| Formula | Symmetry | System | Theory | Result | experiment |
|---|---|---|---|---|---|
| Ag2CdO4 | Fd-3m | - | DFT (r2SCAN) | density 6.79 g/cm^3; energy above the lowest-energy combination of other phases 216 meV per atom; E_coh per atom 2.85 eV/atom; DOS at the Fermi level 0.28 per eV per atom | - |
| tetragonal AlIrPt5Zn | No. 123 | - | DFT (r2SCAN) | density 17.88 g/cm^3; E_coh per atom 5.56 eV/atom; DOS at the Fermi level 0.54 per eV per atom | - |
| rhombohedral C3GaTeTi4 | No. 160 | - | DFT (r2SCAN) | density 5.82 g/cm^3; energy above the lowest-energy combination of other phases 139 meV per atom; E_coh per atom 5.95 eV/atom; DOS at the Fermi level 0.27 per eV per atom | - |
| Sc2OsSi2 | Pbam | - | DFT (r2SCAN) | density 6.75 g/cm^3; energy above the lowest-energy combination of other phases 21 meV per atom; E_coh per atom 5.97 eV/atom; DOS at the Fermi level 0.39 per eV per atom | - |
| rhombohedral BrF15PbPd7 | No. 146 | - | r2SCAN0 | density 6.63 g/cm^3; energy above the lowest-energy combination of other phases 57 meV per atom | - |
| monoclinic AlCl4In | No. 14 | - | DFT (r2SCAN) | density 2.63 g/cm^3; energy above the lowest-energy combination of other phases -53 meV per atom; E_coh per atom 3.44 eV/atom | - |
| TiGeF6 | R3 | - | DFT (r2SCAN) | density 3.08 g/cm^3; energy above the lowest-energy combination of other phases 11 meV per atom; E_coh per atom 4.80 eV/atom | - |
| tetragonal CTi2 | No. 141 | - | DFT (r2SCAN) | density 4.47 g/cm^3; energy above the lowest-energy combination of other phases 57 meV per atom; E_coh per atom 6.36 eV/atom; DOS at the Fermi level 0.66 per eV per atom | - |
| orthorhombic BaO6Pb2Sr | No. 31 | - | DFT (r2SCAN) | density 7.97 g/cm^3; energy above the lowest-energy combination of other phases 9 meV per atom; E_coh per atom 4.57 eV/atom | - |
| triclinic LaMoO28Si8Y6 | No. 1 | - | DFT (r2SCAN) | density 4.21 g/cm^3; energy above the lowest-energy combination of other phases 39 meV per atom; E_coh per atom 6.78 eV/atom | - |
| antiperovskite Fe3RhN | Pm-3m | - | DFT (r2SCAN) | density 8.36 g/cm^3; energy above the lowest-energy combination of other phases 42 meV per atom; E_coh per atom 4.98 eV/atom; DOS at the Fermi level 0.61 per eV per atom | - |
| Ni2Pd5Al8 | R-3m | - | DFT (r2SCAN) | density 6.81 g/cm^3; energy above the lowest-energy combination of other phases 64 meV per atom; E_coh per atom 4.67 eV/atom; DOS at the Fermi level 0.36 per eV per atom | - |
| La2Co | I4/mcm | no spin | DFT (r2SCAN) | density 7.12 g/cm^3; E_coh per atom 4.07 eV/atom; DOS at the Fermi level 1.051 per eV per atom | - |
| orthorhombic GeOs2Si2 | No. 60 | - | DFT (r2SCAN) | density 11.69 g/cm^3; energy above the lowest-energy combination of other phases 32 meV per atom; E_coh per atom 6.18 eV/atom | - |
| CsCl-type CaPd | No. 221 | - | DFT (r2SCAN) | density 5.65 g/cm^3; energy above the lowest-energy combination of other phases 11 meV per atom; E_coh per atom 3.75 eV/atom; DOS at the Fermi level 0.33 per eV per atom | - |
| cubic Cu3Sn | No. 221 | - | DFT (r2SCAN) | density 9.15 g/cm^3; energy above the lowest-energy combination of other phases 74 meV per atom; E_coh per atom 3.66 eV/atom; DOS at the Fermi level 0.27 per eV per atom | Cu3Sn (phase not stated): density = 8.9 g/cm³ (298 K) |